Simulation summary

formula & space group & case & theory & mean atomic volume [Å³/atom] \\
\hline
In$_{4}$Ga$_{4}$SSe$_{7}$ & P3m1 & +1.5% isotropic strain within the (0001) plane & r2SCAN+D3(BJ) & 27 \\
Ag$_{2}$Nb$_{8}$O$_{21}$ & C2/m & - & SevenNet-l3i5 (machine-learned potential) & 12 \\